Calculated properties

Crystal	Symmetry	Functional	Result	lab value
manganic oxide	Pmma, #51	r2SCAN meta-GGA	crystal density 5.22 g/cc; energy above the lowest-energy combination of other phases 77 meV atom⁻¹; cohesive energy of the solid 4.99 eV atom⁻¹; Fermi-level density of states 0.04 per eV per atom	Mn2O3 (bixbyite, Tl2O3 type, Ia-3): density 5.032 g/cm³ (298 K, X-ray density); Mn2O3 (phase not stated): cohesive energy 4.76 eV per atom
Li$_2$NdPt$_3$In$_3$	Amm2, #38	r2SCAN meta-GGA	crystal density 9.65 g/cc; Fermi-level density of states 0.361 per eV per atom	-
LiGa$_2$Br$_6$Cl	P2$_1$, #4	r²SCAN+rVV10	crystal density 3.30 g/cc; energy above the lowest-energy combination of other phases 42 meV atom⁻¹; cohesive energy of the solid 2.91 eV atom⁻¹	-
Li$_3$Ni$_4$NbO$_8$	C2/m, #12	r²SCAN+U	crystal density 5.33 g/cc; energy above the lowest-energy combination of other phases 58 meV atom⁻¹	-
V4O7	I-4	DFT (PBE)	crystal density 3.48 g/cc; energy above the lowest-energy combination of other phases 220 meV atom⁻¹; cohesive energy of the solid 6.06 eV atom⁻¹; Fermi-level density of states 0.33 per eV per atom	V4O7 (triclinic, P-1): cohesive energy 6.0567 eV per atom (0 K)
SrCaPt	F$\bar{4}$3m, #216	DFT (PBE)	crystal density 5.73 g/cc; energy above the lowest-energy combination of other phases 50 meV atom⁻¹; cohesive energy of the solid 3.71 eV atom⁻¹; Fermi-level density of states 0.21 per eV per atom	-
KMg$_4$BiSb$_2$	R$\bar{3}$m, #166	r²SCAN+rVV10	crystal density 3.99 g/cc; energy above the lowest-energy combination of other phases 6 meV atom⁻¹; cohesive energy of the solid 2.58 eV atom⁻¹	-
CsMo$_3$O$_9$	C2/m, #12	r²SCAN+rVV10	crystal density 4.84 g/cc; energy above the lowest-energy combination of other phases 8 meV atom⁻¹; cohesive energy of the solid 5.61 eV atom⁻¹	-